DFT results

crystal; space group; case; method; remark; transverse Lorentz-force magnetoresistance Δρ/ρ (mean over three axes, B × MFP = 100 T nm) [%]; transverse Lorentz-force magnetoresistance Δρ/ρ (mean over three axes, B × MFP = 1000 T nm) [%]; orbital Δρ/ρ (B ∥ I, three-axis average, Bℓ = 100 T nm) [%]; orbital Δρ/ρ (B ∥ I, three-axis average, Bℓ = 1000 T nm) [%]
cubic LaBi; Fm3̄m, cubic; r2SCAN-relaxed structure; HSE06 + Boltzmann transport with a constant mean free path; "not checked against measurements; without dispersion, so weakly bound layers or chains may lie too far apart; its Fermi surface is small, so slight doping could change this greatly"; 4.7; 190; 0.44; 2.8
PdCd; P4/mmm; r2SCAN structure; PBEsol + Boltzmann transport with a constant mean free path; not checked against measurements; 0.83; 21; 0.14; 3.0
tetragonal BaMg₂Si₂; I4/mmm, tetragonal; r2SCAN-relaxed structure; r2SCAN + spin-orbit coupling + Boltzmann transport with a constant mean free path; not checked against measurements; 3.2; 120; 1.1; 13
V3S; I-42m; r2SCAN structure; HSE06 + Boltzmann transport with a constant mean free path; not checked against measurements; 1.4; 46; 1.3; 44
hexagonal Pd₂Ge; P6̄2m, hexagonal; r2SCAN-relaxed structure; PBEsol + Boltzmann transport with a constant mean free path; not checked against measurements; 2.4; 54; 0.74; 13
PdAsS; P213; r2SCAN structure; LAK + Boltzmann transport with a constant mean free path; not checked against measurements; 2.2; 63; 0.69; 14
D024 ZrPd3; P63/mmc; r2SCAN structure; PBEsol + Boltzmann transport with a constant mean free path; not checked against measurements; 0.78; 35; 0.15; 4.3
tetragonal YAgSb₂; P4/nmm, tetragonal; r2SCAN-relaxed structure; r2SCAN + Boltzmann transport with a constant mean free path; not checked against measurements; 3.8; 100; 2.4; 33
hexagonal NbAu₂; P6/mmm, hexagonal; r2SCAN-relaxed structure; PBEsol + Boltzmann transport with a constant mean free path; "not checked against measurements; the lattice has imaginary phonons at 295 K in one or more functionals"; 0.78; 32; 0.14; 2.6
cubic ZrAs; Fm3̄m, cubic; r2SCAN-relaxed structure; r2SCAN + spin-orbit coupling + Boltzmann transport with a constant mean free path; "not checked against measurements; the lattice has imaginary phonons at 295 K in one or more functionals"; 0.41; 12; 0.14; 2.9
LaPd2As2; I4/mmm; r2SCAN structure; r2SCAN + spin-orbit coupling + Boltzmann transport with a constant mean free path; not checked against measurements; 0.86; 22; 0.51; 12
delta-Ni₂Al₃; -; r2SCAN-relaxed structure; HSE06 + Boltzmann transport with a constant mean free path; not checked against measurements; 0.78; 23; 0.36; 6.9
orthorhombic Pd₂Ga; Pnma, orthorhombic; at the r2SCAN equilibrium geometry, lattice constants ordered b < a < c; PBEsol + Boltzmann transport with a constant mean free path; not checked against measurements; 1.9; 48; 1.1; 21
α-WB; I41/amd; r2SCAN structure; HSE06 + Boltzmann transport with a constant mean free path; not checked against measurements; 1.1; 35; 0.59; 20
hexagonal YCuSi; P6₃/mmc, hexagonal; r2SCAN-relaxed structure; r2SCAN + Boltzmann transport with a constant mean free path; not checked against measurements; 2.0; 66; 0.29; 5.3
orthorhombic SrMgPt; Pnma, orthorhombic; at the r2SCAN equilibrium geometry, lattice constants ordered b < a < c; LAK + Boltzmann transport with a constant mean free path; not checked against measurements; 2.3; 51; 0.88; 12
TaSe3; P21/m; r2SCAN structure, axes b < a < c; LAK + Boltzmann transport with a constant mean free path; "not checked against measurements; without dispersion, so weakly bound layers or chains may lie too far apart; its Fermi surface is small, so slight doping could change this greatly"; 2.9; 130; 0.63; 13
cubic Ta; Im3̄m, cubic; r2SCAN-relaxed structure; LAK + Boltzmann transport with a constant mean free path; not checked against measurements; 0.15; 9.4; 0.062; 2.4
MnP-type PdGe; -; at the r2SCAN equilibrium geometry, lattice constants ordered b < a < c; HSE06 + Boltzmann transport with a constant mean free path; not checked against measurements; 1.3; 31; 0.52; 11
orthorhombic ZrGa₂; Cmmm, orthorhombic; at the r2SCAN equilibrium geometry, lattice constants ordered a < c < b; HSE06 + Boltzmann transport with a constant mean free path; not checked against measurements; 2.3; 54; 0.97; 19
hexagonal K₂Ni₁₂As₇; P6̄, hexagonal; r2SCAN-relaxed structure; HSE06 + Boltzmann transport with a constant mean free path; not checked against measurements; 2.5; 77; 1.2; 28
orthorhombic CaPdIn₄; Cmcm, orthorhombic; at the r2SCAN equilibrium geometry, lattice constants ordered a < c < b; LAK + Boltzmann transport with a constant mean free path; not checked against measurements; 3.2; 69; 1.3; 18
tetragonal YNi₄P₂; P4₂/mnm, tetragonal; r2SCAN-relaxed structure; r2SCAN + spin-orbit coupling + Boltzmann transport with a constant mean free path; not checked against measurements; 4.1; 84; 1.3; 20
tetragonal Ta₂CrB₂; P4/mbm, tetragonal; r2SCAN-relaxed structure; HSE06 + Boltzmann transport with a constant mean free path; not checked against measurements; 1.8; 66; 0.50; 9.7